First-principles data

In the lab, BiCrO3 (perovskite, C2/c) shows a density of 8.715 g/cm³ (from unit-cell volume). Within r²SCAN, BiCrO3 (Pnma) is found to have a density of 8.83 g/cm³, an energy above competing phases of 22 meV/atom and a cohesive energy of 4.70 eV/atom.